Computed values

compound  space group  case  method  result
rhombohedral ordered Hg0.5Zn0.5S  R3m  -  G0W0@r²SCAN, before the exciton  theoretical band gap by G0W0, before the exciton 1.49 eV
tetragonal Ag2CdSiTe4  I-42m  -  HSE06  volume 31.7 Å³/atom
tetragonal Co8Ir  I4/mmm  -  r²SCAN  shear modulus 104 GPa; Young's modulus 268 GPa
monoclinic Ge2TeS2  Cc  -  r²SCAN+rVV10  density 3.44 g/cm³; energy above competing phases 159 meV/atom; cohesive energy 3.46 eV/atom
orthorhombic TiP2  Pnma  compare: mixture  LDA  volume in LDA 13.45 Å³ per atom; formation energy in LDA -0.987 eV per atom
trigonal Ba3P6O6N8  P-3  (21-30) surface  r²SCAN  surface energy 1.06 J/m2
monoclinic Tl2Cr3Te6  C2/m  -  r²SCAN+rVV10  volume 29.5 Å³/atom
rhombohedral Sb2TeI  R-3m  -  HSE06  theoretical least direct gap 0.50 eV
Li2WO4-IV  C2/c  -  derived from the RPA on the volume (on r²SCAN's orbitals)  density by the RPA 6.09 g/cm³
monoclinic ordered SnSe0.5S0.5  P21/m  -  G0W0@r²SCAN (with r²SCAN's spin-orbit coupling added)  theoretical least direct gap by G0W0 with spin-orbit coupling 1.63 eV; theoretical excess of the least direct gap over the band gap by G0W0 with spin-orbit coupling 0.45 eV
orthorhombic RbCrF5  Pmc21  -  r²SCAN+U  volume 15.4 Å³/atom
rhombohedral UNbC2  R-3m  -  r²SCAN  theoretical band gap 0.00 eV
Cr2F5  C2/c  -  r²SCAN+DMFT at 600 K  share of one kind of magnetic ion in the states at the poorer edge of the gap by DMFT 39 %; mean lasting moment of the Cr atoms by DMFT 3.43 μB
orthorhombic LuCoAl  Amm2  -  r²SCAN  density 8.64 g/cm³; energy above competing phases 32 meV/atom; cohesive energy 4.61 eV/atom; states at Fermi level 0.55 per eV per atom
triclinic GaSiO3  P1  -  r²SCAN  shear modulus 34 GPa; Young's modulus 82 GPa
monoclinic Cu2Al6O5(BO3)4  Cm  -  r²SCAN  largest atomic moment 0.69 μB; magnetisation 0.00 T; lead of parallel spins over the best other order -3 meV per magnetic atom
NiHf2N2  P-3m1  -  r²SCAN  shear modulus 29 GPa; Young's modulus 82 GPa
Rb2Te2  Pbam  (110) surface  r²SCAN+rVV10  surface energy 0.32 J/m2
rock-salt BaSe  Fm-3m  -  r²SCAN+rVV10  magnetic moment 0.00 μB/atom
gahnite (ZnAl2O4)  -  -  derived from r²SCAN and from AFQMC on cohesion (with the RPA's size correction)  cohesive energy per volume by AFQMC 0.613 eV/Å³
TiNb2C2  C2/c  -  PBEsol+DMFT at 600 K with a fixed double counting  magnetic ions' share of the states at the poorer edge of the gap by DMFT, taken as 0 if there is no gap or a wide band sets it 0.00 %
TeSe  P1  -  optB86b-vdW  volume 28.9 Å³/atom
orthorhombic BaAg2In5  Immm  -  r²SCAN  density 7.41 g/cm³; energy above competing phases 30 meV/atom; cohesive energy 2.78 eV/atom; states at Fermi level 0.33 per eV per atom
monoclinic AgFeF5  C2/c  -  r²SCAN  formation energy -2.06 eV/atom